Simulation summary

When Ni5Nb (C2/m) is calculated with r²SCAN, the lattice constant a is 8.072 Å, the lattice constant b is 3.553 Å, the lattice constant c is 5.103 Å, the density is 9.278 g/cm³, the mean distance to the nearest neighbour is 2.489 Å and the β of the conventional cell is 109.1 °.
We ran r²SCAN on ZnTiSc2N (P4/mmm) and found that its lattice constant a is 4.368 Å, its lattice constant c is 4.141 Å, its density is 4.565 g/cm³, its mean distance to the nearest neighbour is 2.304 Å, its shortest distance from Ti to its first shell of neighbours is 2.070 Å and its longest distance from Ti to its first shell of neighbours is 2.070 Å.